DFT results

SCAN gives sodium metasilicate [Cmc2_1] a net magnetic moment of 0.0 μB/atom. r2SCAN meta-GGA predicts that Fe2CuGe [F-43m] has a net magnetic moment of 0.0 μB/atom. r2SCAN meta-GGA gives HfV6Rh [P4/mmm] (remark: the magnetic order is undecided) a net magnetic moment of 0.2 μB/atom. r2SCAN meta-GGA gives Hf6Ge [C2/m] (remark: the magnetic order is undecided) a net magnetic moment of 0.0 μB/atom. r2SCAN+rVV10 predicts that AuSiNS [Pca21] has a net magnetic moment of 0.0 μB/atom. r2SCAN meta-GGA gives CuSc2O4 [P2/c] (remark: the magnetic order is undecided) a net magnetic moment of 0.0 μB/atom. optB86b-vdW gives CuTeCl [Ibca] a net magnetic moment of 0.0 μB/atom. vdW-DF3-opt2 predicts that Bi2Ge2Te2Se3 [P-3m1] has a net magnetic moment of 0.0 μB/atom. r2SCAN+rVV10 predicts that Mg5In2S8 [P-3m1] has a net magnetic moment of 0.0 μB/atom. r2SCAN meta-GGA gives CsNi4As7 [R-3] a net magnetic moment of 0.0 μB/atom. r2SCAN meta-GGA gives Ca3Sb [I-4] a net magnetic moment of 0.0 μB/atom. r2SCAN meta-GGA predicts that zinc thiogallate [P-3m1] has a net magnetic moment of 0.0 μB/atom. r2SCAN+U gives AgTiO2 [C2/m] a net magnetic moment of 0.0 μB/atom. r2SCAN+rVV10 predicts that Tl4O(CO3) [Pc] has a net magnetic moment of 0.0 μB/atom. r2SCAN meta-GGA gives MgGa2GeO6 [P2/c] a net magnetic moment of 0.0 μB/atom. r2SCAN+U+rVV10 predicts that LaFeSnO5 [P2_1] has a net magnetic moment of 0.0 μB/atom. r2SCAN+rVV10 predicts that Te2Se2O3 [P2_1] has a net magnetic moment of 0.0 μB/atom. r2SCAN+rVV10 gives CuNi4Se5 [P21/m] (remark: the magnetic order is undecided) a net magnetic moment of 0.0 μB/atom. r2SCAN+U predicts that Au2ZrTiO5 [P1] has a net magnetic moment of 0.0 μB/atom. r2SCAN+rVV10 predicts that Cu3PdSbSe5 [P4mm] has a net magnetic moment of 0.0 μB/atom. r2SCAN+rVV10 predicts that Tm2GeTe4 [C2/m] (remark: 4f moments left out) has a net magnetic moment of 0.0 μB/atom. r2SCAN meta-GGA predicts that Ag2GaBO4 [Pmn2_1] has a net magnetic moment of 0.0 μB/atom. r2SCAN+rVV10 predicts that Zr2PtSb4 [Pbam] has a net magnetic moment of 0.0 μB/atom. GGA-PBEsol predicts that Ti3CrGe8 [C222] (remark: the magnetic order is undecided) has a net magnetic moment of 0.1 μB/atom.